Relaxed structures from a DFT study of interstitial H in amorphous In-Si oxide (In:Si = 5:1)

They can include metastable forms and reference structures, such as a clean host or a free molecule. Learned potentials proposed many of the starting structures, and made any amorphous part.

A periodic cell (HIn50O95Si10, charge +1), relaxed in r2SCAN:
156
Lattice="12.6234 0 0 0 12.6234 0 0 0 12.6234" pbc="T T T"
O 11.876 8.113 0.115
Si 11.289 4.914 0.246
O 10.234 6.111 0.206
O 8.257 7.845 0.259
O 5.391 3.857 0.945
O 3.787 10.694 0.913
Si 5.387 10.903 0.939
O 2.681 4.909 0.976
O 3.661 1.489 1.139
In 3.192 6.936 1.096
O 10.78 10.187 1.322
O 6.351 9.656 1.364
In 8.568 9.67 1.379
O 10.98 1.08 1.536
O 6.107 6.366 1.601
O 0.944 10.26 1.632
In 12.189 11.943 1.61
O 11.583 4.304 1.693
O 7.8 0.879 1.795
In 8.924 6.456 1.777
Si 6.282 4.807 1.931
O 7.884 4.484 1.95
In 12.292 8.605 2.127
O 5.518 12.078 2.082
In 3.703 3.251 2.23
In 0.749 5.001 2.477
In 3.516 12.538 2.523
O 1.342 7.041 2.591
O 1.445 0.216 2.763
O 10.916 7.068 2.821
O 3.997 7.784 2.783
In 7.421 2.494 2.974
O 8.226 8.033 3.015
In 6.019 8.192 2.985
O 1.848 3.417 3.068
O 8.735 10.895 3.076
O 5.746 4.071 3.347
In 10.679 1.495 3.45
In 7.066 11.962 3.422
O 11.733 12.121 3.651
O 3.242 10.861 3.797
O 3.734 1.564 3.97
O 9.235 2.994 3.955
O 12.193 9.524 4.053
O 5.892 10.156 4.052
In 1.066 11.174 4.156
O 9.48 5.613 4.335
Si 11.021 6.344 4.266
In 2.744 7.394 4.343
In 1.554 1.835 4.36
O 12.191 5.24 4.369
In 10.316 10.816 4.439
O 6.786 1.131 4.549
O 6.437 6.836 4.612
O 12.041 2.246 4.842
Si 4.454 10.373 4.79
O 9.715 0.374 4.987
Si 9.141 4.155 5.087
O 3.573 5.551 5.059
In 8.303 7.563 5.145
In 5.794 5.095 5.416
O 4.084 8.914 5.432
O 10.992 7.359 5.535
O 9.068 9.519 5.648
O 1.059 0.236 5.663
In 4.896 1.435 5.726
O 7.658 4.102 5.73
O 1.76 3.538 5.809
O 4.588 11.661 5.828
In 0.005 8.821 6.001
O 1.626 10.197 6.007
O 4.528 3.523 6.115
Si 3.101 4.377 6.115
O 1.655 7.517 6.052
In 12.282 3.975 6.167
In 11.627 0.64 6.286
In 8.207 0.715 6.33
O 11.457 11.08 6.309
O 10.091 4.049 6.39
O 7.332 11.406 6.428
O 6.789 8.853 6.741
Si 7.953 9.957 6.759
In 2.393 11.908 6.967
O 8.635 6.768 7.061
O 3.413 1.089 7.196
O 6.428 1.103 7.313
In 3.162 8.67 7.289
O 12.296 5.615 7.48
O 12.267 2.33 7.595
O 2.935 4.967 7.633
O 9.902 0.38 7.659
O 6.339 5.492 7.681
In 10.635 6.837 7.758
In 5.554 11.593 7.783
In 8.365 4.698 7.923
O 11.624 8.755 7.928
O 3.632 10.614 8.131
In 10.595 10.707 8.118
O 8.673 10.011 8.225
In 6.657 7.547 8.314
O 4.548 7.43 8.601
O 1.128 10.968 8.722
In 1.235 5.786 8.756
O 1.936 7.869 8.788
In 4.617 5.167 8.889
H 2.063 10.739 8.975
Si 0.203 2.365 9.121
O 8.4 2.944 9.147
In 3.442 1.777 9.159
O 1.397 1.22 9.286
O 5.082 3.108 9.261
O 9.659 5.782 9.299
In 6.655 1.603 9.383
O 6.054 10.319 9.397
O 4.902 0.282 9.497
In 0.396 8.997 9.498
O 0.772 3.793 9.618
In 9.787 0.81 9.695
O 10.999 11.588 9.957
O 7.889 12.558 10.036
O 11.702 1.687 10.103
O 2.659 5.655 10.301
O 12.517 7.113 10.339
O 7.291 7.887 10.262
In 7.904 10.099 10.323
In 0.467 12.174 10.377
In 3.473 7.63 10.487
O 9.855 8.917 10.459
In 4.448 11.173 10.579
O 3.085 9.638 10.734
O 5.295 5.417 10.843
In 9.232 6.966 11.021
O 3.243 2.654 11.172
In 8.658 3.501 11.244
O 0.251 10.144 11.223
O 2.512 12.109 11.338
O 6.835 2.217 11.488
In 5.168 3.466 11.515
In 1.839 4.258 11.615
O 9.458 1.52 11.688
O 7.927 5.348 11.668
O 10.741 3.838 11.804
In 10.836 10.05 11.849
Si 0.256 7.185 11.917
In 6.398 6.842 12.005
O 1.777 7.706 12.238
O 8.694 10.898 12.184
O 5.914 11.554 12.151
In 7.753 0.318 12.312
O 4.528 7.687 12.292
O 0.095 0.132 12.354
In 2.148 1.213 12.433
In 11.493 1.933 12.356
O 0.141 5.593 12.394
In 2.053 10.141 12.478
O 0.798 2.769 12.574

A periodic cell (HIn50O95Si10, charge +1), relaxed in HSE06:
156
Lattice="12.6234 0 0 0 12.6234 0 0 0 12.6234" pbc="T T T"
O 11.891 8.114 0.124
Si 11.294 4.932 0.247
O 10.234 6.124 0.215
O 8.245 7.848 0.257
O 5.361 3.861 0.944
O 3.775 10.674 0.916
O 2.657 4.91 0.976
Si 5.365 10.91 0.954
In 3.18 6.928 1.092
O 3.603 1.479 1.164
O 10.76 10.194 1.296
O 6.345 9.675 1.375
In 8.556 9.679 1.36
O 11.005 1.109 1.552
O 6.143 6.345 1.599
O 0.912 10.268 1.59
In 12.176 11.948 1.604
O 11.62 4.335 1.687
O 7.761 0.874 1.773
In 8.899 6.458 1.76
O 7.885 4.452 1.93
Si 6.288 4.784 1.925
In 12.289 8.617 2.131
O 5.478 12.077 2.101
In 3.677 3.253 2.204
In 0.76 5.009 2.5
O 1.357 7.038 2.609
In 3.492 12.544 2.558
O 1.431 0.211 2.804
O 10.924 7.08 2.826
O 4.016 7.742 2.774
In 7.441 2.479 2.975
O 8.215 8.014 3.012
In 6.022 8.19 2.981
O 1.862 3.431 3.095
O 8.717 10.88 3.074
O 5.767 4.05 3.339
In 7.056 11.963 3.389
In 10.696 1.499 3.465
O 11.706 12.114 3.632
O 3.226 10.867 3.817
O 3.721 1.553 3.998
O 9.241 2.998 3.955
O 5.88 10.154 4.046
O 12.19 9.539 4.051
In 1.03 11.203 4.186
O 9.492 5.618 4.33
Si 11.027 6.346 4.261
In 2.772 7.385 4.339
In 1.56 1.843 4.382
O 12.19 5.237 4.372
In 10.295 10.833 4.443
O 6.79 1.111 4.539
O 6.426 6.842 4.622
Si 4.449 10.377 4.79
O 12.046 2.248 4.856
O 9.705 0.385 4.983
Si 9.152 4.164 5.083
O 3.59 5.551 5.073
In 8.289 7.56 5.139
In 5.804 5.083 5.394
O 4.077 8.921 5.433
O 11.023 7.356 5.531
O 9.052 9.516 5.646
O 1.048 0.252 5.687
In 4.893 1.426 5.736
O 7.672 4.122 5.725
O 1.768 3.552 5.822
O 4.597 11.655 5.834
O 1.687 7.536 6.038
In 0.024 8.798 5.973
O 1.59 10.214 6.003
O 4.537 3.521 6.109
Si 3.115 4.379 6.122
In 12.288 3.984 6.176
In 8.198 0.684 6.328
In 11.614 0.664 6.304
O 11.424 11.123 6.298
O 10.101 4.056 6.383
O 7.329 11.387 6.479
O 6.803 8.834 6.775
Si 7.96 9.94 6.782
O 8.666 6.756 7.029
In 2.399 11.894 6.953
O 3.417 1.064 7.209
O 6.427 1.095 7.304
In 3.184 8.653 7.292
O 12.314 5.623 7.487
O 12.279 2.339 7.602
O 2.954 4.968 7.64
O 9.886 0.421 7.656
O 6.353 5.494 7.688
In 10.651 6.843 7.741
In 5.546 11.586 7.796
In 8.381 4.717 7.916
O 11.645 8.766 7.906
O 3.633 10.594 8.108
In 10.607 10.707 8.1
O 8.701 9.997 8.234
In 6.647 7.526 8.324
O 4.55 7.417 8.614
O 1.156 10.979 8.732
In 1.251 5.784 8.76
O 1.951 7.87 8.784
In 4.635 5.148 8.885
H 2.091 10.748 8.965
Si 0.198 2.375 9.133
O 8.369 2.993 9.149
In 3.438 1.752 9.166
O 1.389 1.234 9.32
O 5.061 3.085 9.254
O 9.663 5.821 9.28
In 6.656 1.618 9.366
O 6.071 10.341 9.421
O 4.9 0.271 9.499
In 0.416 9.006 9.47
O 0.77 3.802 9.619
In 9.794 0.795 9.697
O 11.016 11.59 9.92
O 7.886 12.601 10.031
O 11.683 1.708 10.1
O 2.653 5.659 10.312
O 12.533 7.149 10.334
O 7.286 7.87 10.258
In 7.912 10.06 10.326
In 0.466 12.168 10.379
In 3.47 7.629 10.487
O 9.841 8.906 10.485
In 4.469 11.177 10.604
O 5.322 5.378 10.823
O 3.123 9.637 10.757
In 9.228 6.957 11.02
O 3.246 2.655 11.179
In 8.653 3.496 11.237
O 0.249 10.135 11.198
O 2.504 12.107 11.345
O 6.832 2.226 11.476
In 5.164 3.45 11.511
In 1.831 4.258 11.612
O 9.456 1.523 11.681
O 7.945 5.348 11.668
O 10.72 3.84 11.838
In 10.853 10.016 11.849
Si 0.264 7.197 11.909
In 6.4 6.808 11.995
O 1.782 7.711 12.245
O 8.671 10.897 12.163
O 5.891 11.577 12.177
O 0.076 0.132 12.345
In 7.747 0.32 12.288
O 4.526 7.617 12.281
In 2.14 1.214 12.414
In 11.486 1.938 12.356
O 0.131 5.602 12.356
O 0.795 2.759 12.541
In 2.048 10.152 12.466

A periodic cell (HIn50O95Si10, charge +1), relaxed in r2SCAN:
156
Lattice="12.6234 0 0 0 12.6234 0 0 0 12.6234" pbc="T T T"
Si 11.318 4.958 0.135
O 10.242 6.137 0.095
O 11.926 8.14 0.083
O 8.234 7.86 0.221
O 5.413 3.828 0.916
O 2.692 4.899 0.923
O 3.827 10.898 1.02
In 3.143 6.925 1.114
Si 5.452 11.057 1.076
O 3.664 1.444 1.163
O 6.315 9.698 1.333
O 10.791 10.203 1.322
In 8.526 9.726 1.367
O 11.093 1.109 1.51
O 5.992 6.348 1.545
O 11.586 4.332 1.583
O 0.97 10.27 1.618
In 12.247 11.963 1.645
O 7.988 1.048 1.669
In 8.968 6.484 1.714
O 7.909 4.591 1.871
Si 6.303 4.808 1.885
In 12.307 8.623 2.099
In 3.705 3.248 2.179
O 5.64 12.122 2.317
In 0.735 4.975 2.432
O 1.33 7.016 2.558
In 3.542 12.526 2.606
O 1.465 0.192 2.844
O 10.914 7.075 2.775
O 3.94 7.8 2.786
O 8.198 8.037 2.949
In 5.993 8.12 2.89
In 7.35 2.415 2.956
O 1.874 3.433 3.06
O 8.691 10.946 3.08
O 5.794 4.051 3.309
In 10.623 1.534 3.386
O 11.722 12.144 3.657
O 9.182 3.033 3.878
O 3.22 10.837 3.892
In 6.991 11.736 3.879
O 3.727 1.579 3.989
O 12.26 9.536 4.024
O 5.827 9.943 4.03
Si 11.017 6.335 4.216
In 1.547 1.835 4.348
O 12.176 5.216 4.302
O 9.465 5.633 4.296
In 1.07 11.21 4.291
In 2.723 7.367 4.372
In 10.301 10.815 4.389
O 6.785 1.15 4.594
O 6.406 6.829 4.582
O 12.052 2.271 4.761
Si 4.443 10.281 4.827
O 9.745 0.497 4.992
Si 9.123 4.164 5.033
O 3.569 5.504 5.005
In 8.276 7.553 5.076
In 5.788 5.072 5.376
O 11.021 7.328 5.492
O 4.042 8.854 5.501
O 9.136 9.408 5.606
O 1.062 0.268 5.743
In 4.902 1.394 5.713
O 7.657 4.113 5.724
O 1.764 3.503 5.822
O 4.837 11.575 5.765
In 12.59 8.815 5.973
O 7.582 11.437 6.027
O 4.521 3.494 6.128
In 12.269 3.97 6.118
Si 3.099 4.36 6.093
O 1.621 7.505 6.078
In 11.605 0.658 6.206
O 1.593 10.199 6.155
O 11.398 11.088 6.201
O 10.091 4.052 6.323
In 8.268 0.777 6.371
Si 8.058 10.029 6.675
O 6.81 9.02 6.776
O 8.605 6.797 7.014
O 3.568 0.845 7.254
O 6.463 1.001 7.349
In 3.071 8.782 7.316
In 2.04 11.93 7.349
O 12.278 5.598 7.45
O 12.249 2.332 7.549
O 2.929 5.004 7.589
O 6.328 5.546 7.617
O 9.971 0.406 7.685
In 10.617 6.849 7.694
In 5.339 11.693 7.815
In 8.354 4.733 7.87
O 11.581 8.736 7.872
O 8.751 10.253 8.134
In 10.773 10.822 8.143
In 6.651 7.61 8.248
O 3.493 10.681 8.272
O 4.544 7.474 8.595
O 0.43 11.123 8.566
In 1.205 5.807 8.711
In 4.631 5.215 8.816
O 1.97 7.966 8.885
Si 0.263 2.321 9.037
O 1.479 1.168 9.108
In 3.484 1.861 9.1
O 8.429 2.975 9.077
O 5.117 3.186 9.208
O 9.657 5.799 9.239
In 6.705 1.649 9.376
In 0.352 9.092 9.413
O 6.064 10.489 9.397
O 4.935 0.437 9.598
O 0.834 3.737 9.554
In 9.815 0.824 9.71
O 11.833 1.588 10.074
O 10.842 11.583 10.146
O 7.907 12.612 10.086
O 2.621 5.622 10.228
O 7.286 7.973 10.198
In 7.981 10.211 10.223
O 12.514 7.173 10.272
O 9.879 8.948 10.418
In 0.397 12.182 10.362
In 3.459 7.529 10.454
In 4.58 11.369 10.687
O 5.214 5.519 10.817
In 9.225 7.019 10.939
O 3.288 2.664 11.146
In 8.717 3.558 11.18
O 3.625 9.585 11.206
O 0.348 10.15 11.207
O 2.556 12.071 11.266
O 6.893 2.324 11.435
In 5.21 3.541 11.465
O 7.906 5.388 11.527
In 1.849 4.246 11.57
O 9.532 1.596 11.651
O 10.823 3.871 11.678
Si 0.287 7.231 11.84
In 10.835 10.085 11.843
H 4.188 9.032 11.888
In 6.43 6.885 11.96
O 1.831 7.716 12.141
O 8.679 10.907 12.18
In 7.821 0.392 12.32
In 11.553 1.962 12.332
O 0.176 5.632 12.309
O 4.531 7.687 12.315
O 5.941 11.771 12.304
O 0.215 0.134 12.371
In 2.212 1.2 12.393
In 2.069 10.302 12.512
O 0.854 2.763 12.556

A periodic cell (HIn50O95Si10, charge +1), relaxed in HSE06:
156
Lattice="12.6234 0 0 0 12.6234 0 0 0 12.6234" pbc="T T T"
Si 11.324 4.984 0.122
O 10.254 6.167 0.077
O 11.954 8.148 0.095
O 8.212 7.865 0.215
O 5.411 3.812 0.933
O 2.695 4.9 0.893
O 3.817 10.909 1.036
In 3.155 6.917 1.095
Si 5.439 11.068 1.111
O 3.608 1.431 1.181
O 10.775 10.213 1.291
O 6.307 9.713 1.351
In 8.509 9.739 1.354
O 11.118 1.145 1.531
O 5.97 6.325 1.544
O 7.955 1.071 1.641
O 11.613 4.371 1.567
O 0.944 10.284 1.593
In 12.229 11.972 1.644
In 8.968 6.501 1.685
O 7.934 4.628 1.811
Si 6.332 4.796 1.881
In 3.661 3.264 2.097
In 12.302 8.637 2.103
O 5.619 12.119 2.358
In 0.733 4.984 2.454
O 1.347 7.003 2.563
In 3.523 12.525 2.635
O 10.917 7.083 2.777
O 3.947 7.781 2.767
O 1.451 0.185 2.878
O 8.187 8.023 2.94
In 5.994 8.1 2.886
In 7.343 2.375 2.984
O 1.889 3.448 3.064
O 8.677 10.931 3.091
O 5.885 4.033 3.313
In 10.641 1.552 3.405
O 11.691 12.137 3.642
O 9.173 3.042 3.867
O 3.209 10.85 3.927
In 6.974 11.697 3.902
O 3.71 1.546 4.027
O 12.255 9.547 4.022
O 5.808 9.919 4.026
Si 11.018 6.331 4.208
O 12.171 5.21 4.297
O 9.473 5.634 4.298
In 1.038 11.228 4.311
In 1.56 1.841 4.358
In 2.75 7.346 4.357
In 10.281 10.831 4.404
O 6.781 1.116 4.611
O 6.405 6.823 4.591
O 12.074 2.275 4.768
Si 4.439 10.276 4.835
O 9.752 0.543 5.01
Si 9.135 4.166 5.031
O 3.597 5.5 5.016
In 8.274 7.537 5.063
In 5.81 5.054 5.365
O 11.049 7.317 5.484
O 4.033 8.849 5.5
O 9.144 9.377 5.61
In 4.898 1.369 5.727
O 7.68 4.124 5.742
O 1.048 0.275 5.761
O 1.777 3.517 5.818
O 4.875 11.548 5.781
In 12.604 8.783 5.947
O 1.642 7.508 6.047
O 7.631 11.41 6.005
O 4.536 3.482 6.116
In 12.28 3.976 6.122
Si 3.121 4.356 6.094
O 1.556 10.196 6.147
In 11.596 0.684 6.224
O 11.366 11.133 6.202
O 10.115 4.046 6.305
In 8.267 0.744 6.386
Si 8.077 10.008 6.681
O 6.824 9.017 6.806
O 8.628 6.783 6.985
O 3.578 0.803 7.276
In 3.065 8.766 7.299
In 2.028 11.908 7.336
O 6.466 0.963 7.361
O 12.298 5.608 7.448
O 12.263 2.34 7.556
O 2.951 4.993 7.591
O 6.336 5.55 7.627
O 9.961 0.429 7.702
In 10.63 6.855 7.673
In 5.296 11.69 7.848
In 8.363 4.752 7.868
O 11.599 8.743 7.852
O 8.764 10.256 8.137
In 10.78 10.823 8.132
In 6.634 7.599 8.248
O 3.473 10.652 8.233
O 4.54 7.458 8.606
O 0.433 11.136 8.573
In 1.22 5.801 8.704
In 4.646 5.2 8.821
O 1.971 7.967 8.869
Si 0.261 2.326 9.048
O 1.48 1.186 9.137
In 3.482 1.836 9.114
O 8.395 3.015 9.079
O 5.093 3.164 9.201
O 9.667 5.833 9.215
In 6.702 1.657 9.368
In 0.367 9.103 9.395
O 6.056 10.518 9.435
O 4.929 0.432 9.623
O 0.822 3.747 9.557
In 9.816 0.801 9.725
O 7.902 0.015 10.096
O 11.827 1.587 10.071
O 10.845 11.57 10.133
O 2.617 5.631 10.226
O 7.278 7.966 10.183
In 7.974 10.192 10.225
O 12.526 7.213 10.27
In 3.448 7.538 10.442
O 9.856 8.95 10.436
In 0.384 12.184 10.365
In 4.603 11.388 10.748
O 5.233 5.476 10.812
In 9.218 7.02 10.923
O 3.29 2.666 11.161
In 8.708 3.559 11.172
O 3.628 9.598 11.223
O 0.35 10.151 11.191
O 2.556 12.073 11.282
O 6.89 2.335 11.423
In 5.206 3.524 11.471
O 7.924 5.399 11.501
O 9.533 1.604 11.643
In 1.841 4.248 11.553
O 10.803 3.877 11.701
Si 0.3 7.246 11.834
In 10.838 10.074 11.832
In 6.43 6.862 11.946
H 4.184 9.044 11.882
O 1.843 7.716 12.14
O 8.654 10.908 12.167
In 7.818 0.402 12.313
In 11.543 1.977 12.34
O 0.175 5.641 12.268
O 4.531 7.656 12.279
O 0.198 0.138 12.368
In 2.195 1.2 12.38
O 5.93 11.796 12.351
O 0.85 2.759 12.522
In 2.061 10.318 12.511

A periodic cell (HIn50O95Si10, charge -1), relaxed in r2SCAN:
156
Lattice="12.6234 0 0 0 12.6234 0 0 0 12.6234" pbc="T T T"
Si 11.231 4.924 0.123
O 10.139 6.09 0.138
O 11.827 8.118 0.058
O 8.315 8.013 0.168
O 2.52 4.835 0.826
O 5.179 4.053 0.974
O 3.769 10.798 1.048
O 3.612 1.409 1.103
In 3.015 6.871 1.143
Si 5.389 10.957 1.052
O 7.834 3.73 1.263
O 10.777 10.221 1.297
O 6.318 9.649 1.365
In 8.536 9.83 1.365
O 11.064 1.106 1.537
O 11.518 4.272 1.554
O 6.784 6.144 1.609
O 0.954 10.243 1.581
In 12.23 11.933 1.638
O 7.905 0.599 1.75
In 8.969 6.716 1.702
Si 6.523 4.543 1.775
In 3.501 3.249 1.998
In 12.329 8.596 2.089
O 1.15 6.946 2.201
In 0.674 4.935 2.336
O 5.554 12.037 2.292
In 3.497 12.47 2.565
O 1.448 0.149 2.849
O 10.876 7.084 2.793
O 4.077 7.392 2.848
In 7.526 2.213 2.87
In 6.027 8.058 2.91
O 8.197 8.118 3.038
O 1.805 3.417 3.074
O 8.738 10.871 3.155
O 6.248 3.991 3.306
In 10.727 1.538 3.431
O 11.729 12.129 3.656
O 9.241 3.056 3.848
In 7.01 11.719 3.774
O 3.215 10.812 3.939
O 3.715 1.52 3.953
O 5.814 9.914 4.032
O 12.174 9.522 4.072
Si 11.01 6.296 4.206
H 1.487 8.252 4.177
O 12.18 5.186 4.25
O 9.451 5.614 4.318
In 1.042 11.155 4.329
In 1.588 1.785 4.368
In 10.356 10.772 4.445
O 6.808 1.087 4.566
In 2.925 7.353 4.619
O 6.419 6.81 4.662
O 12.124 2.272 4.792
Si 4.459 10.29 4.858
O 9.755 0.557 4.991
Si 9.177 4.125 5.068
O 3.683 5.444 5.058
In 8.277 7.559 5.146
In 5.921 4.961 5.322
O 11.114 7.26 5.497
O 4.106 8.891 5.629
O 1.06 0.231 5.746
In 4.91 1.306 5.659
O 9.213 9.381 5.67
O 1.851 3.463 5.809
O 7.752 4.027 5.84
O 4.863 11.591 5.775
In 0.202 8.569 5.916
O 4.637 3.399 6.05
O 7.597 11.409 5.997
In 12.352 3.979 6.12
Si 3.22 4.258 6.098
O 1.6 10.135 6.185
In 11.581 0.706 6.265
O 10.194 4.028 6.312
O 11.368 11.221 6.252
In 8.253 0.764 6.354
O 1.848 7.311 6.573
Si 8.095 10.029 6.676
O 6.888 8.963 6.759
O 8.669 6.761 7.045
O 3.541 0.864 7.227
In 2.029 11.913 7.346
O 6.456 0.998 7.356
O 12.274 2.335 7.547
O 12.355 5.58 7.457
In 3.22 8.805 7.52
O 3.065 4.824 7.615
O 9.902 0.516 7.702
O 6.395 5.502 7.681
In 10.7 6.847 7.709
O 11.682 8.731 7.793
In 5.392 11.737 7.828
In 8.41 4.694 7.995
O 8.759 10.294 8.137
In 10.802 10.796 8.157
In 6.706 7.569 8.252
O 3.537 10.758 8.277
In 1.44 6.037 8.456
O 0.441 11.138 8.582
O 4.61 7.462 8.668
In 4.683 5.219 8.882
O 1.452 1.167 9.133
In 3.467 1.839 9.087
Si 0.251 2.335 9.052
O 2.063 8.075 9.079
O 8.403 2.962 9.246
O 5.105 3.155 9.245
O 9.75 5.816 9.242
O 6.075 10.448 9.338
In 6.67 1.656 9.416
In 0.375 9.116 9.422
O 0.832 3.755 9.508
O 4.905 0.397 9.622
In 9.751 0.908 9.726
O 11.789 1.627 10.075
O 10.806 11.629 10.12
O 7.861 12.613 10.089
O 2.661 5.669 10.155
O 12.44 7.231 10.237
O 7.304 7.975 10.206
In 7.969 10.199 10.2
O 9.89 8.971 10.339
In 0.362 12.184 10.378
In 3.537 7.57 10.644
In 4.492 11.246 10.618
O 5.247 5.47 10.867
In 9.266 7.039 10.904
O 3.211 2.672 11.119
O 3.457 9.578 11.059
O 0.28 10.165 11.22
O 2.484 12.075 11.271
In 1.731 4.275 11.416
O 7.913 5.445 11.413
O 6.745 2.246 11.539
In 5.099 3.51 11.509
In 8.535 3.505 11.555
O 9.447 1.54 11.738
O 10.691 3.832 11.699
Si 0.207 7.227 11.804
In 10.817 10.073 11.818
In 6.469 6.875 11.981
O 1.756 7.68 12.123
O 8.67 10.897 12.136
O 0.043 5.608 12.21
In 7.746 0.286 12.312
In 2.135 1.197 12.338
In 11.492 1.953 12.346
O 5.874 11.646 12.27
O 0.127 0.148 12.374
O 0.795 2.775 12.5
O 4.568 7.486 12.517
In 2.084 10.183 12.462

A periodic cell (HIn50O95Si10, charge -1), relaxed in HSE06:
156
Lattice="12.6234 0 0 0 12.6234 0 0 0 12.6234" pbc="T T T"
Si 11.236 4.949 0.126
O 11.842 8.133 0.065
O 10.145 6.115 0.15
O 8.297 8.028 0.185
O 2.504 4.862 0.795
O 5.172 4.037 0.961
O 3.546 1.405 1.136
In 3.012 6.885 1.134
O 3.76 10.824 1.062
Si 5.378 10.982 1.082
O 7.814 3.672 1.238
In 8.519 9.86 1.338
O 10.757 10.247 1.262
O 6.308 9.674 1.386
O 0.929 10.258 1.546
O 11.097 1.145 1.553
O 11.548 4.308 1.552
O 6.804 6.104 1.594
In 12.21 11.942 1.633
O 7.893 0.592 1.723
In 8.966 6.745 1.7
Si 6.53 4.508 1.751
In 3.445 3.283 1.902
In 12.338 8.604 2.083
O 1.147 6.954 2.17
O 5.537 12.046 2.329
In 0.677 4.956 2.365
In 3.477 12.47 2.599
O 10.874 7.105 2.805
O 4.078 7.402 2.837
O 1.428 0.142 2.881
In 7.543 2.186 2.869
In 6.023 8.063 2.921
O 1.834 3.444 3.081
O 8.168 8.093 3.056
O 8.726 10.851 3.154
O 6.262 3.96 3.283
In 10.742 1.555 3.443
O 11.69 12.12 3.642
O 9.239 3.074 3.833
In 7.002 11.693 3.789
O 3.684 1.451 4.025
O 5.799 9.905 4.042
O 3.207 10.813 3.963
O 12.186 9.526 4.058
Si 11.019 6.309 4.209
H 1.452 8.126 4.184
O 12.183 5.194 4.252
O 9.469 5.626 4.325
In 1.008 11.184 4.342
In 1.595 1.796 4.379
In 10.353 10.743 4.435
O 6.813 1.064 4.566
In 2.958 7.352 4.63
O 6.396 6.797 4.671
O 12.143 2.282 4.792
Si 4.451 10.292 4.87
O 9.761 0.62 5.006
O 3.695 5.44 5.05
Si 9.185 4.135 5.061
In 5.921 4.923 5.246
In 8.253 7.533 5.155
O 11.157 7.261 5.501
O 4.096 8.892 5.637
In 4.913 1.282 5.679
O 9.214 9.349 5.66
O 1.038 0.244 5.767
O 1.859 3.479 5.816
O 7.758 4.064 5.828
O 4.887 11.57 5.797
In 0.23 8.552 5.902
O 4.645 3.392 6.028
O 7.633 11.38 5.978
In 12.354 3.983 6.127
Si 3.236 4.261 6.092
O 1.565 10.145 6.152
O 11.322 11.247 6.242
In 11.564 0.725 6.272
O 10.203 4.021 6.297
In 8.253 0.728 6.358
O 1.883 7.327 6.593
Si 8.114 10.006 6.674
O 6.911 8.94 6.782
O 8.705 6.742 7.024
O 3.556 0.82 7.26
In 2.021 11.889 7.327
O 6.458 0.966 7.358
O 12.38 5.587 7.457
In 3.253 8.781 7.539
O 12.278 2.338 7.55
O 3.097 4.841 7.603
O 9.89 0.54 7.707
O 6.426 5.515 7.742
In 10.721 6.848 7.702
O 11.701 8.734 7.787
In 5.35 11.741 7.858
In 8.418 4.717 7.999
O 8.776 10.285 8.132
In 10.815 10.783 8.141
In 6.703 7.56 8.274
O 3.518 10.732 8.254
In 1.473 6.046 8.435
O 0.445 11.143 8.579
O 4.614 7.458 8.69
In 4.699 5.202 8.888
In 3.463 1.803 9.113
Si 0.248 2.335 9.056
O 2.07 8.082 9.085
O 1.449 1.175 9.153
O 8.379 2.995 9.242
O 5.081 3.127 9.233
O 9.754 5.849 9.236
In 6.674 1.662 9.4
In 0.39 9.126 9.411
O 6.076 10.47 9.36
O 0.828 3.752 9.507
O 4.907 0.386 9.648
In 9.757 0.885 9.728
O 7.861 0.012 10.085
O 11.783 1.626 10.069
O 2.663 5.673 10.146
O 10.812 11.615 10.095
O 12.438 7.271 10.242
O 7.298 7.969 10.213
In 7.971 10.187 10.194
O 9.865 8.97 10.365
In 0.353 12.186 10.372
In 3.522 7.582 10.645
In 4.518 11.248 10.666
O 5.277 5.426 10.857
In 9.262 7.04 10.909
O 3.215 2.673 11.137
O 3.471 9.588 11.088
O 0.281 10.173 11.203
O 2.479 12.082 11.273
In 1.72 4.28 11.395
O 7.938 5.45 11.433
O 6.751 2.249 11.514
In 5.105 3.488 11.496
In 8.537 3.503 11.53
O 9.456 1.545 11.721
O 10.678 3.842 11.731
Si 0.211 7.244 11.801
In 10.827 10.066 11.806
In 6.468 6.845 11.973
O 1.76 7.686 12.117
O 8.648 10.907 12.113
O 0.035 5.622 12.18
In 7.749 0.298 12.296
In 2.119 1.195 12.328
In 11.49 1.966 12.347
O 5.863 11.673 12.304
O 0.112 0.153 12.365
O 0.797 2.775 12.473
O 4.566 7.443 12.491
In 2.079 10.214 12.455
